{"formula": "RhAl (CsCl prototype), Σ5 (310)[001] symmetric tilt GB, Ge on Rh site", "case": "substituting for Rh 1.3 Å from the boundary plane, one solute atom per 0.84 nm²", "xc": "r²SCAN", "remark": "not checked against measurements", "segregation energy relative to a substitutional site in bulk RhAl (negative = favorable segregation) [eV]": -2.24}